Q: What does r2SCAN meta-GGA give for Y2AgP2O (C2/m)?
A: The electron mass parallel to the b-axis is 0.16 m_0, the effective electron mass at 6° to the ab-plane normal is 0.30 m_0 and the m_e* at 6° from a is 4.2 m_0.

Task: estimate the HSE06 hybrid DFT result for BaSrZn2Sn2 (P-3m1).
Answer: calculated band gap with SOC 0.00 eV

Q: What does r²SCAN+rVV10 give for HgAsS2 (C2)?
A: The number of 5d electrons per mercury atom in filled states is 9.9, the centroid of the occupied Hg 5d PDOS (E_VBM = 0) is -6.68 eV, the number of 4s electrons per arsenic atom in filled states is 1.8, the centroid of the occupied As 4s PDOS (E_VBM = 0) is -10.39 eV, the number of 4p electrons per arsenic atom in filled states is 2.9 and the number of 3p electrons per sulfur atom in filled states is 4.7.

Task: estimate the r²SCAN+rVV10 result for C6H8GdNO9S (P-1).
Answer: shortest Gd–O bond length 2.34 Å

Task: estimate the r2SCAN meta-GGA result for LaMnGa3 (I-4m2).
Answer: net magnetization 0.46 T and DOS spin polarization at E_F -31 %

Task: estimate the r2SCAN meta-GGA result for Zr4GaGe (I422).
Answer: shear elastic modulus 77.4 GPa, modulus of elasticity in tension 191 GPa, ν 0.23, D_calc 6.96 g/cm³, hydrostatic bulk modulus 119 GPa and universal anisotropy index A^U 0.21

Task: estimate the r2SCAN meta-GGA result for Mg2MnAl3S8 (R-3m).
Answer: calculated band gap E_g 0.00 eV

Q: What does r2SCAN meta-GGA give for Ba4SrAu4 (C2/m)?
A: The free-carrier plasma energy without interband screening is 2.53 eV, the lowest bare plasma energy over all polarisations is 2.41 eV, the energy of the lowest plasmon mode is 3.10 eV, the width of the transparent window on the high-energy side of the plasmon is 0.48 eV, the localised surface plasmon Q factor (−ε_1/ε_2) for 633 nm light is 1.0 and the total solar absorptance of an opaque surface is 37 %.